DFT results

| Crystal | System | Theory | Remark | Ru 3d5/2 binding energy shift relative to the substrate peak [eV] |
|---|---|---|---|---|
| bare (110) face of RuAl | surface Ru atom (bonded to H, 6 Al and 4 Ru, and to C of the adsorbate; level with the adsorbate-free surface's top heavy atom) beside reacted SiMe3(NHSiMe3) (split into C5H16NSi2 (on Ru) and CH3 (on Ru)), surface coverage 1.00 nm⁻² | PBEsol ΔSCF on r2SCAN+rVV10 geometries | its lab check passed, but had no case like this; other products may be lower | 0.13 |